Simulation summary

## PPd₅Y (space group P4/mmm)
GGA-PBEsol results
electrical resistivity at 300 K: 24.1 μΩ·cm

## As₂BaPd₂ (space group P4/mmm)
r²SCAN results
electrical resistivity at 300 K: 27.4 μΩ·cm